1. second intermediate in the aqueous cleavage of the Si-N bond of SiF3-N(SiH3)2 (a cluster model of silicon nitride) by F⁻ with NH4⁺, 3 further explicit waters, etchant at 1 mol/L, its parts already together, associative path; at this point: adduct: ωB97M-V/SMD//B3LYP-D4 Wiberg bond index of the Si–N bond to the leaving group 0.61, charge of the central Si in Knizia's intrinsic atomic orbital scheme 1.93 e, IAO partial charge of the leaving nitrogen atom -1.33 e, new-bond Si–O Wiberg index 0.36
2. second intermediate in the aqueous cleavage of the Si-N bond of SiF3-N(SiH3)2 (a cluster model of silicon nitride) by water, 3 further explicit waters, in pure water, associative path; at this point: adduct: ωB97M-V/SMD//B3LYP-D4 Wiberg bond index of the Si–N bond to the leaving group 0.43, charge of the central Si in Knizia's intrinsic atomic orbital scheme 2.00 e, IAO partial charge of the leaving nitrogen atom -1.11 e, new-bond Si–O Wiberg index 0.74
3. the third intermediate in the aqueous cleavage of the Si-N bond of Si(NH2)2F-N(SiH3)2 (a cluster model of silicon nitride) by water, 3 further explicit waters, in pure water, associative path; at this point: adduct: ωB97M-V/SMD//B3LYP-D4 Wiberg bond index of the Si–N bond to the leaving group 0.69, charge of the central Si in Knizia's intrinsic atomic orbital scheme 1.85 e, IAO partial charge of the leaving nitrogen atom -1.35 e, new-bond Si–O Wiberg index 0.80
4. fifth transition state in the aqueous cleavage of the Si-N bond of Si(NH2)3-NHSi(CH3)3 (a cluster model of SiCN) by acid hydrolysis with H3O⁺, 3 further explicit waters, etchant at 1 mol/L, associative path; at this point: H transfer: ωB97M-V/SMD//B3LYP-D4 Wiberg bond index of the Si–N bond to the leaving group 0.54, charge of the central Si in Knizia's intrinsic atomic orbital scheme 1.74 e, IAO partial charge of the leaving nitrogen atom -0.95 e